DFT-r2SCAN gives La2(CN2)3 (C2/m) a high-frequency dielectric constant ε∞ (r2SCAN) of 4.20.
DFT-r2SCAN gives In24Al7SbN32 (P1, no. 1) a high-frequency dielectric constant ε∞ (r2SCAN) of 7.33.
DFT-r2SCAN predicts that Nd5AgSe8 (I-4, no. 82) has a high-frequency dielectric constant ε∞ (r2SCAN) of 9.15.
DFT-r2SCAN gives RbMg(CO3)F (P-62m, no. 189) a high-frequency dielectric constant ε∞ (r2SCAN) of 2.34.
DFT-r2SCAN predicts that Bi10Mo3O24 (C2, no. 5) has a high-frequency dielectric constant ε∞ (r2SCAN) of 5.14.
DFT-r2SCAN gives ordered Mg0.6Cd0.4Te (R3m, no. 160) a high-frequency dielectric constant ε∞ (r2SCAN) of 5.85.
Experimentally, HfSiO4 (phase not stated) has an electronic permittivity of 3.8. DFT-r2SCAN gives hafnon (HfSiO4) a high-frequency dielectric constant ε∞ (r2SCAN) of 3.70.
DFT-r2SCAN predicts that BaGeO3 (P2_1/c, no. 14) has a high-frequency dielectric constant ε∞ (r2SCAN) of 3.18.
DFT-r2SCAN predicts that Ag2CuTaTe4 (P-42m, no. 111) has a high-frequency dielectric constant ε∞ (r2SCAN) of 6.99.
DFT-r2SCAN predicts that BiAuO2 (P2_1/m, no. 11) has a high-frequency dielectric constant ε∞ (r2SCAN) of 6.70.
DFT-r2SCAN predicts that Cu2CdSnTeS3 (Cm) has a high-frequency dielectric constant ε∞ (r2SCAN) of 11.36.
DFT-r2SCAN gives Cu2SiSe3 (Cc, no. 9) a high-frequency dielectric constant ε∞ (r2SCAN) of 10.30.